Computed values

1. tetragonal La2RhCuB2N2 in P-4m2, No. 115: DFT (r2SCAN) ΔEf -1.1 eV/atom
2. triclinic C16H11IO in P1, No. 1: r²SCAN+D3(BJ) ΔEf -0.1 eV/atom
3. tetragonal Pd4Ag2AlZn in P4/mmm, No. 123: optB86b-vdW ΔEf -0.5 eV/atom
4. SnGeP2 in I-42d: optB88-vdW ΔEf 0.1 eV/atom
5. orthorhombic LaZnGa in Imm2, No. 44: r²SCAN+SOC ΔEf -0.6 eV/atom
6. rhombohedral Ti2Cr2C3 in R3m, No. 160: RPA@r²SCAN (remark: doubtful: it includes the strain energy of another functional's geometry) ΔEf -0.3 eV/atom
7. rhombohedral Mg2Cd5S5Se2 in R3m, No. 160: DFT (LDA) (remark: doubtful: it includes the strain energy of another functional's geometry) ΔEf -0.8 eV/atom
8. monoclinic Au4Ni3 in Cm, No. 8: PET-OMat-S (machine-learned potential) ΔEf 0.1 eV/atom
9. UPt4B in P6/mmm: hybrid DFT (HSE06) (remark: doubtful: it includes the strain energy of another functional's geometry) ΔEf -0.8 eV/atom
10. Y5NiTe4 in I4/m: DFT-PBEsol ΔEf -1.2 eV/atom
11. tetragonal Ni2FeGaN in P4/mmm, No. 123: DFT (LDA) (remark: doubtful: it includes the strain energy of another functional's geometry) ΔEf -0.3 eV/atom
12. cubic MgZrRhIn in F-43m, No. 216: SevenNet-0 (machine-learned potential) ΔEf -0.4 eV/atom
13. rhombohedral CaMgPH in R-3m, No. 166: AM05 (remark: doubtful: it includes the strain energy of another functional's geometry) ΔEf -0.8 eV/atom
14. trigonal Nb3WAl2B2 in P3m1, No. 156: PET-OMat-S (machine-learned potential) ΔEf -0.4 eV/atom
15. Ta5Au in C2/m: hybrid DFT (HSE06) (remark: doubtful: it includes the strain energy of another functional's geometry) ΔEf -0.1 eV/atom
16. cubic ZrC12 in Fm-3m, No. 225: DFT (r2SCAN) ΔEf 2.2 eV/atom